Calculated properties

| Formula | System | Functional | Remark | Result |
|---|---|---|---|---|
| gaseous VCl3(NEt2) | name: trichloro(diethylamido)vanadium | ωB97X-D3(BJ) | - | zero-point energy 3.940 eV |
| TiN/o-Hf0.5Zr0.5O2/TiN stack in short circuit ((001)-oriented Pca2_1 film, Ti-terminated (111) electrodes) | 8 cation planes thick, ordered alloy, at +1% biaxial strain, rock-salt TiN strained to fit the film, abrupt single-domain model, polarization counted from cubic fluorite, at the interface that the polarization points toward | r²SCAN+rVV10 | not checked against measurements; the film reconstructed here | area-normalised count of contacts from film hafnium to electrode titanium 11.1 per nm²; smallest interatomic separation between film-side Hf and electrode-side Ti 2.87 Å; average Hf(film)–Ti(electrode) contact distance 3.22 Å |
| V_O filled by one H in amorphous In-Sn-O, In:Sn = 1:1 | charge: 0, H–Sn bond: 1.75 Å, H–In bond: 1.97 Å, nearest O to H: 2.19 Å | DFT (r2SCAN) | a learned potential made the glass | net Bader charge of H -0.38 e |
| GaAs(110) terminated by one OH per surface Ga atom and one H per surface As atom | recoil ejection of Ga(OH) from the surface, T = 0 K, supercell area 1.35 nm², one trajectory following a 6.641 eV outward normal recoil of the whole Ga(OH) species, with its Ga atom 1.94 Å deeper than the topmost atom and 3 Ga–As bonds to the surface | r²SCAN molecular dynamics | may be off, as the trajectory didn't conserve energy well | local moment μ(Ga(OH)) (within atomic spheres, t = 13.3 fs) 0.00 μB; local moment μ(Ga(OH)) (within atomic spheres, t = 28.3 fs) 0.00 μB; local moment μ(Ga(OH)) (within atomic spheres, t = 44.8 fs) 0.00 μB; local moment μ(Ga(OH)) (within atomic spheres, t = 62.8 fs) 0.00 μB; local moment μ(Ga(OH)) (within atomic spheres, t = 86.8 fs) 0.00 μB; local moment μ(Ga(OH)) (within atomic spheres, t = 118.3 fs) 0.00 μB |